Q: What does r²SCAN give for LaAg2F8 [I422]?
A: The mean Ag Bader volume is 15.1 Å3, the mean La Bader volume is 17.8 Å3 and the mean F Bader volume is 15.2 Å3.

Q: What does r²SCAN give for zinc niobium fluoride (ZnNbF₆) [P1̄]?
A: The mean Zn Bader volume is 8.4 Å3, the mean Nb Bader volume is 10.4 Å3 and the mean F Bader volume is 15.0 Å3.

Q: What does r²SCAN give for potassium silver oxide (KAg₃O₂) [Ibam]?
A: The mean K Bader volume is 17.1 Å3, the mean Ag Bader volume is 21.9 Å3 and the mean O Bader volume is 12.9 Å3.

Task: estimate the r²SCAN result for K5OsO6 [C2/m].
Answer: mean K Bader volume 19.2 Å3, mean Os Bader volume 9.8 Å3 and mean O Bader volume 15.4 Å3

Q: What does r²SCAN give for PdPt10In6 [C2/m]?
A: The mean Pd Bader volume is 18.3 Å3, the mean Pt Bader volume is 19.0 Å3 and the mean In Bader volume is 14.4 Å3.

Task: estimate the r²SCAN result for Ca₈IrSn₂ intermetallic [C2/m].
Answer: mean Ca Bader volume 18.0 Å3, mean Ir Bader volume 67.7 Å3 and mean Sn Bader volume 62.0 Å3

Task: estimate the r²SCAN result for NaCaPS₄ [P2₁/m].
Answer: mean Na Bader volume 10.6 Å3, mean Ca Bader volume 13.7 Å3, mean P Bader volume 9.7 Å3 and mean S Bader volume 32.0 Å3

Q: What does r²SCAN give for vanadium molybdenum boride (VMo₂B₄) [Immm]?
A: The mean V Bader volume is 8.2 Å3, the mean Mo Bader volume is 12.5 Å3 and the mean B Bader volume is 7.9 Å3.

Task: estimate the r2SCAN+rVV10 result for Cd₃Te₂Se [Cc].
Answer: mean Cd Bader volume 23.8 Å3, mean Te Bader volume 43.9 Å3 and mean Se Bader volume 35.4 Å3

Q: What does r²SCAN give for Hf₆AuGa intermetallic [Pm3̄]?
A: The mean Hf Bader volume is 18.2 Å3, the mean Au Bader volume is 28.0 Å3 and the mean Ga Bader volume is 23.6 Å3.

Task: estimate the r²SCAN result for Nb₂Mn₃Fe intermetallic [C2].
Answer: mean Nb Bader volume 15.8 Å3, mean Mn Bader volume 13.3 Å3 and mean Fe Bader volume 13.9 Å3

Task: estimate the r²SCAN result for barium indium iridium oxide (Ba₄InIrO₈) [Cmmm].
Answer: mean Ba Bader volume 23.8 Å3, mean In Bader volume 11.0 Å3, mean Ir Bader volume 11.0 Å3 and mean O Bader volume 14.0 Å3

Q: What does r²SCAN give for calcium manganese germanide (CaMnGe₃) [P6₃/mmc]?
A: The mean Ca Bader volume is 13.4 Å3, the mean Mn Bader volume is 12.3 Å3 and the mean Ge Bader volume is 22.4 Å3.

Task: estimate the r2SCAN+rVV10 result for Ag₃TeSe₂ [C2/m].
Answer: mean Ag Bader volume 20.8 Å3, mean Te Bader volume 31.2 Å3 and mean Se Bader volume 26.3 Å3

Q: What does r²SCAN give for La₂Mg₄NiIr intermetallic [Amm2]?
A: The mean La Bader volume is 26.3 Å3, the mean Mg Bader volume is 12.1 Å3, the mean Ni Bader volume is 36.6 Å3 and the mean Ir Bader volume is 43.5 Å3.

Q: What does r²SCAN give for Ba₃Au₃In₈ intermetallic [C2/m]?
A: The mean Ba Bader volume is 26.9 Å3, the mean Au Bader volume is 29.6 Å3 and the mean In Bader volume is 26.4 Å3.

Q: What does r²SCAN give for La₃Pd₄Zn₂ intermetallic [C2/m]?
A: The mean La Bader volume is 22.1 Å3, the mean Pd Bader volume is 24.6 Å3 and the mean Zn Bader volume is 17.4 Å3.

Task: estimate the r²SCAN result for Ba₃Ni₂Zn₄ intermetallic [C2/m].
Answer: mean Ba Bader volume 29.4 Å3, mean Ni Bader volume 22.1 Å3 and mean Zn Bader volume 23.6 Å3

Task: estimate the r²SCAN result for nickel niobium sulfide (NiNb₄S₈) [P6₃/mmc].
Answer: mean Ni Bader volume 10.3 Å3, mean Nb Bader volume 12.9 Å3 and mean S Bader volume 21.3 Å3

Q: What does r²SCAN give for Zr₄CO [Pnc2]?
A: The mean Zr Bader volume is 18.2 Å3, the mean C Bader volume is 15.0 Å3 and the mean O Bader volume is 10.8 Å3.

Q: What does r²SCAN give for Ba₃Ag₂Sn₉ intermetallic [Immm]?
A: The mean Ba Bader volume is 29.0 Å3, the mean Ag Bader volume is 23.1 Å3 and the mean Sn Bader volume is 32.2 Å3.

Task: estimate the r²SCAN result for InTe₂O₅F [C222₁].
Answer: mean In Bader volume 11.6 Å3, mean Te Bader volume 17.5 Å3, mean O Bader volume 14.3 Å3 and mean F Bader volume 14.7 Å3

Task: estimate the r²SCAN result for strontium bismuth indium oxide (Sr₂BiInO₆) [Pn3̄].
Answer: mean Sr Bader volume 16.9 Å3, mean Bi Bader volume 12.0 Å3, mean In Bader volume 11.1 Å3 and mean O Bader volume 14.4 Å3

Task: estimate the r²SCAN result for Ca₂LuSbO₆ [R3̄].
Answer: mean Ca Bader volume 12.3 Å3, mean Lu Bader volume 11.6 Å3, mean Sb Bader volume 8.7 Å3 and mean O Bader volume 14.3 Å3